Calculations on lithium chromium oxide (Li$_{3}$CrO$_{4}$) [P2$_{1}$2$_{1}$2$_{1}$] with r2SCAN+U yield a formation energy per atom of -2.17 eV/atom.
Calculations on the (10$\bar{1}$4) facet of Sc$_{2}$GeSe [R$\bar{3}$m] with r2SCAN+rVV10 yield a γ$_{surf}$ of 0.90 J m-2.
Calculations on intermetallic V$_{8}$MoCr$_{2}$ [C2/m] with r2SCAN+DMFT at 600 K with a fixed double counting, paramagnetic yield a DMFT gap in the paramagnetic phase of 0.0 eV, a DMFT quasiparticle mass enhancement m*/m$_{b}$ of 1.30, a DMFT Sommerfeld coefficient per mole of formula units of 44.0 mJ/(mol K²), a maximum root-mean-square z component of the instantaneous local moment in DMFT of 1.92 μ_B and a largest dynamically screened local magnetic moment along a single axis in the paramagnetic phase (DMFT) of 0.20 μ_B.
Calculations on pseudobrookite Ti$_{2}$CoO$_{5}$ with HSE06 yield a Young's modulus calculated with HSE06 of 194 GPa, a modulus of rigidity of 72.8 GPa and a bulk modulus K at the HSE06 level of 193 GPa.
Calculations on Ga2SnTe [I-42d] with r²SCAN yield a modulus of rigidity of 26 GPa and a Young's modulus (Y) of 66 GPa.
Calculations on the (100) facet of MgLi$_{2}$GeTe$_{4}$ [I$\bar{4}$] with r²SCAN yield a γ$_{surf}$ of 0.36 J m-2.
With r2SCAN+DMFT at 600 K, we obtain for barium ruthenium oxide (Ba$_{3}$Ru$_{2}$O$_{7}$) [I4/mmm] a magnetic-ion contribution to the states at the poorer edge of that gap of 0.00 %.
Calculations on the (301) facet of intermetallic TiPt$_{8}$ [I4/mmm] with r²SCAN yield a γ$_{surf}$ of 1.86 J m-2.
With diffusion Monte Carlo on cohesion (with LDA's fixed nodes), we obtain for Mg$_{3}$Se$_{2}$S [P$\bar{3}$m1] an E$_{coh}$ (DMC) of 3.68 eV/atom.
Calculations on Sn$_{4}$Fe$_{2}$LiNaO$_{12}$ [C2] with r2SCAN+U yield a maximum atomic magnetic moment μ$_{max}$ of 4.00 μ_B, a magnetization of 0.00 T and a min(E$_{non}$-FM) − E$_{FM}$ of -6 meV per magnetic atom.
With r²SCAN, we obtain for gold scandium oxide (AuSc$_{3}$O$_{6}$) [Pbca] a computed electronic band gap of 1.48 eV.
Calculations on the (001) surface of Ba10Cu5O17 [Immm] with r²SCAN yield an electron work function of 2.40 eV.